First-principles data

## Ba3CdO4 in Amm2
HSE06 hybrid DFT results
strong-absorption edge at α = 10 × 10⁴ cm⁻¹: 3.547 eV
reflectance R at λ = 589 nm: 12.37 %
RI at 589 nm: 2.085
k at 589 nm: 0.021
RI at 193 nm: 2.073
k at 193 nm: 0.295

## CaMg5As4 in P-3m1, -1% biaxial strain in the (0001) plane
PET-MAD-S 1.6 (machine-learned potential) results
volume per atom: 21.9 Å³/atom

## CrPd5P in P4/mmm
MACE-MPA-0 (machine-learned potential) results
E_form: -0.28 eV per atom

## Ag10Au2In3Sn in Pmmm
DFT (PBEsol) results
E_form: -0.07 eV per atom

## Ga2GeMgN4 in Pmm2, keeping the MgGa2SnN4 lattice
HSE06 hybrid DFT results
computed VBM–CBM gap: 1.81 eV

## O6SnSrZr2 in R3, 4 GPa
HSE06+BSE results
binding energy of the lowest Q = 0 exciton: 0.456 eV
lowest bright exciton energy: 3.590 eV
index of refraction at 589 nm (excitons included): 2.366

## AgCoTi4 in P4/mmm
r2SCAN meta-GGA results
volume per atom: 15.8 Å³/atom

## LiBa4Bi3O12 in Im-3m
evGW@r2SCAN results
computed VBM–CBM gap: 2.50 eV

## NiTi4 in I4/m
SevenNet-0 (machine-learned potential) results
elastic stiffness coefficient c44: 31.57 GPa
Poisson's ratio νH in the Hill approximation: 0.413
isotropic aggregate VP: 5.340 km s⁻¹
transverse sound velocity vt of the polycrystalline aggregate: 2.052 km s⁻¹
Debye temperature ΘD from the average sound velocity: 278.4 K

## Pu4As3P in Pm-3m, +1.5% biaxial strain in the (001) plane
HSE06 hybrid DFT results
remark: doubtful: the cells may be in different spin or electronic states, so their differences needn't come from the stated change
magnetic moment per atom: 2.49 μB per atom

## Ag2AuIn in P4/mmm
PET-OMat-S (machine-learned potential) results
volume per atom: 19.0 Å³/atom

## Ag3Cu4Ni in Pmm2
EAM (force field) results
remark: without LO-TO splitting
highest Γ-point phonon frequency: 219 cm⁻¹

## BaCa3S4 in P4/mmm
DFT (PBEsol) results
density: 3.180 g/cc
average nearest-neighbor distance: 2.813 Å
unit-cell edge length a: 4.163 Å
unit cell dimension c: 11.63 Å
mean Ca-site bond distance (CN = 6): 2.914 Å

## SnPt2SSe5 in P3m1
PET-OMat-S (machine-learned potential) results
remark: doubtful: it includes the strain energy of another functional's geometry
E_form: -0.35 eV per atom

## MgFeRh4Al2 in P4/mmm
r2SCAN meta-GGA results
unit-cell edge length a: 4.241 Å
unit cell dimension c: 6.009 Å
density: 8.383 g/cc
average nearest-neighbor distance: 2.588 Å

## Mg2NiO4 in Imma
r2SCAN meta-GGA results
remark: doubtful
hole effective mass (harmonic mean over directions): 2.072 m_0

## FeSi5 in I4/mcm, biaxial ε∥ = -2%, (001) plane
r2SCAN meta-GGA results
mean density of states in a window of roughly ±0.4 eV centred on EF: 0.455 states/eV per atom
total energy per atom referenced to zero strain: 11.03 meV/atom
mean biaxial stress (tension positive): -7.143 GPa

## Al5S4Si in I4/m, 8 GPa
HSE06 hybrid DFT results
mean density of states in a window of roughly ±0.2 eV centred on EF: 0.220 states/eV per atom

## AlCo2Hf2Ir2Sn in P-4m2
PET-OMat-S (machine-learned potential) results
volume per atom: 15.8 Å³/atom

## Cs2F5Ni in P4/mmm
r2SCAN meta-GGA results
unit-cell edge length a: 6.381 Å
unit cell dimension c: 4.096 Å
density: 4.177 g/cc
average nearest-neighbor distance: 2.159 Å

## MgTa2O6 in P42/mnm, -1.5% biaxial strain in the (001) plane
DFT (PBEsol) results
effective mass of electrons: 1.34 m_0

## Al3Ir3Si in R-3m
HSE06 hybrid DFT results
E_form: -0.82 eV per atom

## CoPd5 in Amm2
PET-OMat-S (machine-learned potential) results
bulk modulus: 159 GPa

## Ge3Ti in Cmcm
HSE06 hybrid DFT results
remark: doubtful: the k-mesh, or the interpolation on it, may be too coarse
mean density of states in a window of roughly ±0.2 eV centred on EF: 0.271 states/eV per atom